interstitial Hf in amorphous InGaZnO4 (charge +4, mean over cells' lowest sites) was studied in r2SCAN (remark: this method missed its lab check; a learned potential made the glass), where its distance from Hf to its nearest atom equals 2.01 Å. Within r2SCAN, hafnium interstitial in hydrogenated silicon nitride glass (SiN:H), 20 at.% hydrogen (charge +3, mean over cells' lowest sites) (remark: this method missed its lab check; the glass is a bond-switching model; the guest binds to a flaw of the glass in some cells) is found to have a distance from Hf to its nearest atom of 2.08 Å.